Simulation summary

compound  case  method  remark  log10 of the first-order rate constant for reaction of the adsorbed species, in s⁻¹, at 250 °C
amorphous HfO₂ with 6.7 OH per 100 Å² of surface  reaction BuPO3H2 → O2P(OH)Bu* + H* (by O-H scission; BuPO3H2 = butylphosphonic acid), A = 1.19 nm², P = 10 Pa  transition-state theory on HSE06-D3(BJ)//r²SCAN+rVV10  r2SCAN+rVV10 missed its lab check on sticking probabilities; a lower path may exist; one patch of a glass that a learned potential made; with estimated vibrations  12.9